Simulation summary

Calculations on cleavage through a sheet of Bi on Cu sites in the (111) plane of Cu (Fm-3m) (bismuth sheet concentration 18.09/nm², equivalent to 1 in each primitive planar cell, neutral supercell, split at an interlayer distance of 2.06 Å) with r2SCAN meta-GGA (remark: not checked against measurements; the guests by themselves already part the crystal) yield a change in unrelaxed cleavage energy per Bi atom with respect to the pristine crystal of -0.76 eV, a maximum traction under rigid separation of 5.35 GPa and a change in peak cohesive stress (σ_max − σ_max,pure)/σ_max,pure of -75.9 %.